amorphous Si₀.₃₇₂C₀.₆₂₈:H (6 at.% H, mass density 2.712 g cm⁻³) by r2SCAN (remark: a learned potential made the glass) -> static relative permittivity 14.3
amorphous Hf₀.₅₈Lu₀.₄₂Ox by r2SCAN (remark: a learned potential made the glass) -> static relative permittivity 18.8
amorphous Zr₀.₅Bi₀.₂₉Hf₀.₁₂Te₀.₀₉Ox by r²SCAN+rVV10 (remark: a learned potential made the glass) -> gravimetric density 6.836 g/cm³, modulus of elasticity 87.9 GPa, average cation coordination number 5.82, average bond distance 2.156 Å, formation energy -2.83 eV atom⁻¹
amorphous Ca–Zr–Mg (70 at.% Ca, 22 at.% Zr and 8 at.% Mg) by r2SCAN (remark: a learned potential made the glass) -> gravimetric density 2.237 g/cm³, ⟨CN⟩ 12.3, average bond distance 3.729 Å, formation energy 0.154 eV atom⁻¹
amorphous As–Sb–Se (5 at.% As, 35 at.% Sb and 60 at.% Se) by r²SCAN with HSE06's shift (remark: a learned potential made the glass; this method failed a lab check: Tauc gap, between like materials) -> calculated Tauc-plot optical bandgap 1.41 eV
amorphous Ti₀.₆₄Pb₀.₃₆Ox by r²SCAN with HSE06's shift (remark: a learned potential made the glass) -> calculated Tauc-plot optical bandgap 3.53 eV, index of refraction at 633 nm 2.402
amorphous Fe–B–C (62 at.% Fe, 29 at.% B and 9 at.% C) by r2SCAN (remark: a learned potential made the glass) -> gravimetric density 6.980 g/cm³, average bond distance 2.354 Å, formation energy 0.0639 eV atom⁻¹
amorphous Ge–Te–Se–S (32 at.% Ge, 50 at.% Te, 13 at.% Se and 5 at.% S) by r2SCAN (remark: a learned potential made the glass) -> static relative permittivity 22.3
amorphous Si52Al31B17 oxide by r2SCAN (remark: a learned potential made the glass) -> static relative permittivity 4.68
amorphous Si₀.₂₀₃B₀.₂₆₁N₀.₅₃₆:H (31 at.% H, mass density 2.515 g cm⁻³) by r²SCAN+rVV10 (remark: a learned potential made the glass) -> modulus of elasticity 183 GPa, average bond distance 1.614 Å, formation energy -0.686 eV atom⁻¹, hydrostatic stress (compression positive) 8.3 GPa
amorphous La₀.₇₃Si₀.₁₇Hf₀.₁Ox by r²SCAN with HSE06's shift (remark: a learned potential made the glass) -> calculated Tauc-plot optical bandgap 5.43 eV, index of refraction at 633 nm 1.986
amorphous Zn₀.₆₂W₀.₂Ge₀.₁₈Ox by r²SCAN with HSE06's shift (remark: a learned potential made the glass) -> calculated Tauc-plot optical bandgap 4.14 eV, index of refraction at 633 nm 1.967
amorphous Sb26Si18Te56 by r²SCAN with HSE06's shift (remark: a learned potential made the glass; this method failed a lab check: Tauc gap, between like materials) -> calculated Tauc-plot optical bandgap 0.922 eV
amorphous Si37Y36Al27 oxide by HSE06 (remark: a learned potential made the glass) -> calculated band gap including tail states 5.51 eV
amorphous Si₀.₇₅La₀.₂₅Ox by r²SCAN with HSE06's shift (remark: a learned potential made the glass) -> index of refraction at 633 nm 1.650
amorphous La-Zr-Hf-O-N (cation ratio La:Zr:Hf = 50:31:19, N/(N+O) = 0.12) by r²SCAN+rVV10 (remark: a learned potential made the glass) -> gravimetric density 6.561 g/cm³, modulus of elasticity 106 GPa, average cation coordination number 6.35, average bond distance 2.317 Å, formation energy -3.46 eV atom⁻¹
amorphous arsenic-antimony-selenium (50 at.% As, 20 at.% Sb and 30 at.% Se) by r²SCAN with HSE06's shift (remark: a learned potential made the glass; this method failed a lab check: Tauc gap, between like materials) -> calculated Tauc-plot optical bandgap 0.902 eV
amorphous silicon-boron (64 at.% Si and 36 at.% B, mass density 2.283 g cm⁻³) by r²SCAN+rVV10 (remark: a learned potential made the glass) -> modulus of elasticity 138 GPa, ⟨CN⟩ 4.54, average bond distance 2.131 Å, formation energy 0.305 eV atom⁻¹, hydrostatic stress (compression positive) -3.1 GPa
amorphous Ge–Sb–Te–Se (11 at.% Ge, 11 at.% Sb, 39 at.% Te and 39 at.% Se) by r²SCAN+rVV10 (remark: a learned potential made the glass) -> gravimetric density 5.169 g/cm³, modulus of elasticity 18.4 GPa, ⟨CN⟩ 2.43, average bond distance 2.613 Å, formation energy -0.0529 eV atom⁻¹
amorphous As20S80 by HSE06 (remark: a learned potential made the glass) -> calculated band gap excluding tail states 2.85 eV
amorphous Si83Li17 oxide by r2SCAN (remark: a learned potential made the glass) -> static relative permittivity 4.61
amorphous Ge27S50Te23 by r²SCAN+rVV10 (remark: a learned potential made the glass) -> gravimetric density 3.512 g/cm³, modulus of elasticity 15.6 GPa, ⟨CN⟩ 2.55, average bond distance 2.341 Å, formation energy -0.191 eV atom⁻¹
amorphous Fe51Co34Zr15 by r2SCAN (remark: a learned potential made the glass) -> gravimetric density 7.835 g/cm³, ⟨CN⟩ 12.6, average bond distance 2.662 Å, formation energy 0.00193 eV atom⁻¹
amorphous Si-Al-O-N (cation ratio Si:Al = 54:46, N/(N+O) = 0.17) by r2SCAN (remark: a learned potential made the glass) -> static relative permittivity 6.97
amorphous Si-Sr-O-N (cation ratio Si:Sr = 91:9, N/(N+O) = 0.6) by r2SCAN (remark: a learned potential made the glass) -> static relative permittivity 7.25
amorphous Ge–Te–Se (34 at.% Ge, 44 at.% Te and 22 at.% Se) by r²SCAN with HSE06's shift (remark: a learned potential made the glass) -> index of refraction at 1550 nm 3.614
amorphous arsenic-tellurium-selenium (50 at.% As, 30 at.% Te and 20 at.% Se) by r²SCAN with HSE06's shift (remark: a learned potential made the glass; this method failed a lab check: Tauc gap, between like materials) -> calculated Tauc-plot optical bandgap 0.907 eV
amorphous Si-O-N (N/(N+O) = 0.3) by r2SCAN (remark: a learned potential made the glass) -> static relative permittivity 5.02
amorphous La-Zr-O-N (cation ratio La:Zr = 92:8, N/(N+O) = 0.1) by r²SCAN with HSE06's shift (remark: a learned potential made the glass) -> calculated Tauc-plot optical bandgap 3.25 eV, index of refraction at 633 nm 2.184
amorphous Si oxynitride with 52% N by r2SCAN (remark: a learned potential made the glass) -> static relative permittivity 6.34
amorphous Zn₀.₇₂Mg₀.₁₇Al₀.₁₁Ox by r²SCAN+rVV10 (remark: a learned potential made the glass) -> gravimetric density 4.839 g/cm³, modulus of elasticity 101 GPa, average cation coordination number 4.22, average bond distance 1.968 Å, formation energy -1.97 eV atom⁻¹
amorphous Ge–Si–Te–Se (46 at.% Ge, 15 at.% Si, 5 at.% Te and 34 at.% Se) by r²SCAN with HSE06's shift (remark: a learned potential made the glass) -> index of refraction at 1550 nm 3.773